First-principles data

Sr2BiSbO6 [R-3] was studied in PBEsol, where its lowest optical-branch frequency at the BZ center (negative for an imaginary mode) equals 75.74 1/cm, its ε∞ (isotropic average) equals 5.133, its zero-frequency electronic refractive index (directional average) equals 2.266 and its refractive index difference ne − no equals -0.101. Ba2NbSnO6 [Fm-3m] was studied in LDA, where its cell volume per atom equals 14.3 A^3/atom.